Simulation summary

| crystal | system | functional | remark | proportion of the CBM wavefunction residing on In [%] | E_c(minority spin) − E_c(majority spin) [eV] |
|---|---|---|---|---|---|
| heavily indium-doped 3C-SiC (F-43m, doping concentration 1.8×10²¹ cm⁻³, 3.7% C-site substitution) | non-SOC calculation, ordered array of neutral impurities, host at its undoped r2SCAN lattice constants | LAK on r2SCAN geometries | not checked against measurements | 6.7 | 0.043 |